First-principles data

Compound & Space group & System & Theory & Remark & Threshold energy hν for an absorption coefficient of 1 per micron [eV] \\
\hline
Ge7SiAs8Se8 & Fdd2 & gap: HSE06, wavelength: 589, thickness: 500 & r2SCAN+rVV10 with independent particles and HSE06's gap, where absorption reaches 1 per μm & by direct transitions alone, 0.15 eV above the indirect gap & 2.45 \\
Mg2SnS4 & Cmmm & - & r2SCAN with independent particles and r2SCAN's gap, where absorption reaches 1 per μm & by direct transitions alone, 0.46 eV above the indirect gap & 2.15 \\
KCuCO$_3$ & P2$_1$/m & - & r2SCAN+rVV10 with independent particles and HSE06's gap, where absorption reaches 1 per μm & 0.56 eV above the gap & 3.87 \\
KNaAu$_2$H$_6$ & I-4m2 & - & an independent-particle absorption spectrum (r2SCAN, shifted to HSE06's gap) & by direct transitions alone, 0.05 eV above the indirect gap & 1.73 \\
ordered Hf$_{0.5}$Ti$_{0.5}$S$_2$ & P-3m1 & - & an independent-particle absorption spectrum (r2SCAN+D4, shifted to HSE06's gap) & by direct transitions alone, 0.16 eV above the indirect gap & 1.36 \\
ZnHfN2 & P3m1 & gap: HSE06, wavelength: 589, thickness: 500 & r2SCAN with independent particles and HSE06's gap, where absorption reaches 1 per μm & by direct transitions alone, 0.41 eV above the indirect gap & 3.77 \\
BiSCl (bismuth sulfide chloride) & P3m1 & - & r2SCAN+rVV10 with independent particles and r2SCAN+rVV10's gap, where absorption reaches 1 per μm & by direct transitions alone, 0.13 eV above the indirect gap & 2.04 \\
In$_2$SiS$_3$ & P-1 & - & r2SCAN+rVV10 with independent particles and HSE06's gap, where absorption reaches 1 per μm & by direct transitions alone, 0.30 eV above the indirect gap & 2.10 \\
GaO & Pnnm & - & r2SCAN+rVV10 with independent particles and HSE06's gap, where absorption reaches 1 per μm & by direct transitions alone, 0.06 eV above the indirect gap & 2.95 \\
CdGeO3 ilmenite & R-3 & - & r2SCAN with independent particles and HSE06's gap, where absorption reaches 1 per μm & by direct transitions alone, 0.30 eV above the indirect gap & 3.66 \\
LuScSe3 & R-3 & gap: own, wavelength: 589, thickness: 500 & r2SCAN with independent particles and optB88-vdW's gap, where absorption reaches 1 per μm & by direct transitions alone, 0.20 eV above the indirect gap & 1.66 \\
NaZnP & P4/nmm & - & r2SCAN+rVV10 with independent particles and HSE06's gap, where absorption reaches 1 per μm & - & 2.33 \\
SrCeN2 & R-3m & - & r2SCAN with independent particles and r2SCAN's gap, where absorption reaches 1 per μm & by direct transitions alone, 0.15 eV above the indirect gap & 1.57 \\
Sn$_2$Ta$_2$O$_7$ & Cc & - & r2SCAN with independent particles and HSE06's gap, where absorption reaches 1 per μm & by direct transitions alone, 0.14 eV above the indirect gap & 2.58 \\
Ba3Hf2O7 & I4/mmm & - & r2SCAN with independent particles and HSE06's gap, where absorption reaches 1 per μm & by direct transitions alone, 0.16 eV above the indirect gap & 5.34 \\
Ba$_2$MgMoN$_4$ & P3$_1$21 & gap: HSE06, wavelength: 589, thickness: 500 & PBEsol with independent particles and HSE06's gap, where absorption reaches 1 per μm & 0.30 eV above the gap & 3.65 \\